Simulation summary

Compound & Space group & System & Functional & Remark & Result & lab value \\
\hline
tetragonal Ni$_{2}$B & I4/mcm & - & GGA-PBE & - & near-Fermi-level density of states (DOS, window half-width ≈ 0.4 eV) 0.638 states/eV per atom & - \\
tetragonal NbTaC$_{2}$ & P4/mmm & (110) slab, slab thickness = 4.4 Å & LDA & - & mean nearest-neighbour distance 2.109 Å; vertical distance between the film's topmost and bottommost nuclei 2.228 Å; closest atom–atom distance 2.095 Å & - \\
orthorhombic NbPS & Immm & (001) slab, slab thickness = 18.0 Å & GGA-PBE & - & surface energy per unit area 1.16 J m⁻² & - \\
tetragonal HfSiO$_{4}$ & I4$_{1}$/amd & Bi$_{\mathrm{Hf}}$ defect, 1 out of 6 & GGA-PBE & doubtful & total spin magnetic moment of the cell 0.098 μB; largest local magnetic moment (spin contribution) 0.024 μB & - \\
WCr2P3 & P-6m2 & (11-20) surface, 9.3 Å film & GGA-PBE & doubtful: it includes the strain energy of another functional's geometry & surface energy per unit area 2.41 J m⁻² & - \\
L10 NiCo & - & (110) slab, slab thickness = 5.1 Å & r²SCAN & - & magnetic moment 1.32 μB/atom & - \\
AuAl & P21/m & (010) surface, 5.2 Å film & GGA-PBE & - & surface energy per unit area 0.95 J m⁻² & - \\
orthorhombic Cd$_{2}$Ni$_{3}$Co$_{3}$N$_{2}$ & Pmmm & - & GGA-PBEsol & - & bulk modulus K 209 GPa & - \\
tetragonal ZnP$_{2}$ & P4$_{1}$2$_{1}$2 & (001) slab, slab thickness = 18.4 Å & PW91 & - & E$_{vac}$ − E$_{VBM}$ 5.01 eV & - \\
monoclinic SiGe & C2/c & (001) slab, 11.1 Å thick hydrogen-passivated film & HSE06@PBE & - & E$_{vac}$ − E$_{VBM}$ 5.16 eV & - \\
rhombohedral Al$_{3}$InO$_{6}$ & R3 & Ga$_{\mathrm{Al}}$ defect (site 2 of 3), 1 out of 12 & LDA & - & computed width of the largest electronic gap close to E$_{F}$ 3.286 eV; computed HOMO-LUMO energy gap ΔE$_{HL}$ 3.286 eV & - \\
trigonal PbSbAsO$_{6}$ & P312 & (11$\bar{2}$0) slab, slab thickness = 5.2 Å & GGA-PBE & - & surface energy per unit area 0.55 J m⁻² & - \\
Ca2Pd3Ge & R-3m & - & optB86b-vdW & - & near-Fermi-level density of states (DOS, window half-width ≈ 0.4 eV) 0.370 states/eV per atom & - \\
MoHfS4 & P-6m2 & Bi substituting for S (next to 3 Mo), 2.78% Bi & GGA-PBEsol & - & near-Fermi-level density of states (DOS, window half-width ≈ 0.4 eV) 0.259 states/eV per atom & - \\
CoNi3Pd4 & R-3m & - & EAM (force field) & - & cell volume per atom 13.2 Å³ per atom & - \\
FeNi$_{3}$ & - & (111) slab, about 8 Å thick, with palladium in place of the outermost nickel & AM05 & doubtful & near-Fermi-level density of states (DOS, window half-width ≈ 0.2 eV) 0.753 states/eV per atom; DOS spin polarization near E$_{F}$ -51.57 % & - \\
monoclinic Ga$_{4}$InP$_{3}$As$_{2}$ & Cm & (010) slab, slab thickness = 5.9 Å & r²SCAN & - & EA 4.84 eV & - \\
rutile CrO$_{2}$ & - & (100) slab, slab thickness = 6.6 Å & GGA-PBE & - & magnetic moment 0.67 μB/atom & - \\
hexagonal Sn & P6$_{3}$/mmc & (0001) slab, 23.0 Å thick hydrogen-passivated film & PBE+D3(BJ) & doubtful & near-Fermi-level density of states (DOS, window half-width ≈ 0.2 eV) 0.026 states/eV per atom & - \\
tetragonal Cu$_{2}$CaSi$_{2}$ & I4/mmm & (100) slab, slab thickness = 8.1 Å & LDA & doubtful: it includes the strain energy of another functional's geometry & surface energy per unit area 1.47 J m⁻² & - \\
chalcopyrite CuInSe2 & I-42d & (110) surface, 4.1 Å film & GGA-PBEsol & - & EA 4.04 eV & CuInSe2 (chalcopyrite, I-42d): electron affinity 4.6 eV (p-type) \\
NiO & Fm-3m & - & GGA-PBEsol & not the ground state & near-Fermi-level density of states (DOS, window half-width ≈ 0.4 eV) 0.873 states/eV per atom; DOS spin polarization near E$_{F}$ -20.01 %; largest local magnetic moment (spin contribution) 0.971 μB & ordered moment 1.8 μB (for Ni, neutron diffraction) \\
Sn3Si5 & P1 & neutral Si vacancy (site 1 of 5), 32-atom cell, Si-rich & PET-OMat-S (machine-learned potential) & - & ΔE$_{f}$ 0.19 eV & - \\
CrVO$_{2}$Cl$_{2}$ & - & two-dimensional crystal & r²SCAN+rVV10 & doubtful & EA 5.59 eV & - \\